Calculated properties

r2SCAN+rVV10 gives S2 Se1 Te3 Y6 (C2/m, #12) an electric field gradient V_zz at Se of -2.24 ×10²¹ V/m², an EFG asymmetry parameter η at the Se site of 0.15, an electric field gradient V_zz at S of -0.59 ×10²¹ V/m², an EFG asymmetry parameter η at the S site of 0.08, an absolute value of eQV_zz/h at the sulfur nucleus of 0.988 MHz and a highest pure quadrupole resonance frequency of sulfur of 0.495 MHz. DFT (r2SCAN) predicts that Al1 F6 Pd1 Rb1 (Pnma, #62) has an electric field gradient V_zz at Rb of -1.42 ×10²¹ V/m², an EFG asymmetry parameter η at the Rb site of 0.08, an absolute value of eQV_zz/h at the rubidium nucleus of 4.57 MHz, a highest pure quadrupole resonance frequency of rubidium of 2.29 MHz, an electric field gradient V_zz at Al of 1.16 ×10²¹ V/m² and an EFG asymmetry parameter η at the Al site of 0.18. DFT (r2SCAN) predicts that Ag1 Mg1 Ru2 Y4 (R-3m, #166) has an electric field gradient V_zz at Mg of -0.14 ×10²¹ V/m², an EFG asymmetry parameter η at the Mg site of 0.00, an absolute value of eQV_zz/h at the magnesium nucleus of 0.689 MHz, a highest pure quadrupole resonance frequency of magnesium of 0.207 MHz, an electric field gradient V_zz at Ag of 0.72 ×10²¹ V/m² and an EFG asymmetry parameter η at the Ag site of 0.00. DFT (r2SCAN) predicts that Ag1 In1 Sr4 (P2₁/m, #11) has an electric field gradient V_zz at Ag of 4.32 ×10²¹ V/m², an EFG asymmetry parameter η at the Ag site of 0.70, an electric field gradient V_zz at In of -4.55 ×10²¹ V/m², an EFG asymmetry parameter η at the In site of 0.10, an absolute value of eQV_zz/h at the indium nucleus of 84.9 MHz and a highest pure quadrupole resonance frequency of indium of 14.1 MHz.